DFT results

Compound & Space group & Functional & Total magnetic moment per atom [μB per atom] \\
\hline
TlMo2F7 & Fm-3m & HSE & 0.00 \\
tetragonal PtZr4Si & P4/nbm, #125 & r²SCAN & 0.00 \\
Sr3Sb2O8 & R-3m & r²SCAN & 0.00 \\
tetragonal VLaLiO4 & P4/nmm, #129 & r²SCAN+U & 0.00 \\